DFT results

Within r2SCAN meta-GGA, Ti2CB (space group P-3m1) is found to have a density of 4.546 g/cm³, a mean distance to the nearest neighbour of 2.186 Å, a lattice constant a of 3.100 Å, a lattice constant c of 15.61 Å and a mean distance from the B site to its 6 nearest neighbours of 2.260 Å. Within r2SCAN meta-GGA, Co3WSi4 (space group R3) is found to have a density of 8.303 g/cm³, a mean distance to the nearest neighbour of 2.309 Å, a lattice constant a of 6.398 Å, a lattice constant c of 8.005 Å and a mean distance from the W site to its 13 nearest neighbours of 2.635 Å. Within r2SCAN meta-GGA, SnAuBaGe2 (space group I4mm) is found to have a density of 8.019 g/cm³, a mean distance to the nearest neighbour of 2.851 Å, a lattice constant a of 4.832 Å, a lattice constant c of 10.61 Å, a mean distance from Sn to its 4 nearest neighbours of 2.816 Å and a mean distance from Ge to its 4 nearest neighbours of 2.732 Å. In4TeN3 (space group Pm-3m) was studied in r2SCAN meta-GGA, where its density equals 7.380 g/cm³, its mean distance to the nearest neighbour equals 2.606 Å, its lattice constant a equals 5.211 Å, its mean distance from Te to its 6 nearest neighbours equals 2.606 Å and its mean distance from N to its 6 nearest neighbours equals 2.606 Å. Within r2SCAN meta-GGA, Ta2NiAu (space group P4mm) is found to have a density of 16.12 g/cm³, a mean distance to the nearest neighbour of 2.678 Å, a lattice constant a of 3.243 Å, a lattice constant c of 6.048 Å and a mean distance from the Ta site to its 14 nearest neighbours of 2.954 Å. AgNaBr6 (space group R-3) was studied in r2SCAN meta-GGA, where its density equals 4.296 g/cm³, its mean distance to the nearest neighbour equals 2.634 Å, its lattice constant a equals 6.403 Å, its lattice constant c equals 19.93 Å and its mean distance from the Br site to its first shell of neighbours equals 2.571 Å. Ba3Sc2S6 (space group I4/mmm) was studied in r2SCAN meta-GGA, where its density equals 3.772 g/cm³, its mean distance to the nearest neighbour equals 2.648 Å, its lattice constant a equals 4.948 Å, its lattice constant c equals 24.97 Å and its mean distance from the Sc site to its 5 nearest neighbours equals 2.498 Å. Al4CuIr2Mo (space group P4mm) was studied in r2SCAN meta-GGA, where its density equals 9.865 g/cm³, its mean distance to the nearest neighbour equals 2.591 Å, its lattice constant a equals 2.958 Å, its lattice constant c equals 12.54 Å and its mean distance from the Mo site to its 14 nearest neighbours equals 2.862 Å.